First-principles data

compound	symmetry	case	theory	remark	result
IrCuZn	C2/m	-	DFT-r2SCAN	-	volume per atom 13.1 Å^3/atom
Ca$_{3}$Ni$_{2}$Ga$_{9}$	Immm	(0 0 1) surface plane, non-spin-polarized	DFT-r2SCAN	-	vacuum work function 3.34 eV
Pb5Bi2S8	C2/m	(11-1) surface	DFT-r2SCAN	-	E$_{surf}$ 0.34 J m-2
Cu2HgSiTeS3	Cm	-	HSE06 with spin-orbit coupling where it matters, at 300 K	-	density of states effective mass of holes calculated with the HSE06 hybrid functional 1.83 m_e
CdIn$_{2}$S$_{4}$	Fd$\bar{3}$m	neutral In vacancy, at the In-rich extreme	DFT-r2SCAN	-	formation energy 5.25 eV
Hf2V3Co	P63/mmc	-	DFT-r2SCAN	-	volume per atom 15.4 Å^3/atom
ErIrP	Pnma	-	DFT-r2SCAN	4f moments left out	magnetic moment 0.00 μ_B/atom
Zn$_{2}$V$_{4}$O$_{9}$	C2/c	-	r2SCAN+U+rVV10	-	modulus of rigidity 66 GPa; Young's modulus 175 GPa
Ag$_{24}$SbP$_{7}$Se$_{32}$	Cm	-	r2SCANh	-	calculated band gap 1.34 eV
ordered CuIn$_{0.5}$Ga$_{0.5}$Te$_{2}$	I$\bar{4}$	-	the study of doping limits (r2SCAN+rVV10, against HSE06's band edges)	-	n-type doping limit below the conduction band minimum 0.592 eV; p-type Fermi-level pinning energy above the valence-band maximum -0.34 eV
BiWSbO$_{6}$	C2	-	r2SCAN+rVV10	-	energy separation to the next conduction band at the CBM 1.07 eV; minimum splitting between the top two valence bands near the VBM 0.24 eV; effective hole mass m$_{h}$* along the direction of smallest mass 1.66 m_e; largest principal effective mass of holes 5.80 m_e; energy separation between the VBM and the opposite-spin valence band edge 0.00 eV; vertical energy spacing from the valence band edge to the next band below 0.64 eV
ordered In$_{0.5}$Al$_{0.5}$O	R$\bar{3}$m	C at an interstitial site	DFT-r2SCAN	may include the filling of a band	binding energy E$_{b}$ of one inserted C atom -6.03 eV